DFT results

Within r2SCAN meta-GGA, a H_i-Au_Si pair in diamond cubic Si (Fd-3m, no. 227) (charge +1, C1 symmetry, atom: the defect's H, with 1 Si and 1 Au as neighbours) is found to have an angle at the hydrogen atom between its bonds to Si and Au of 98 °.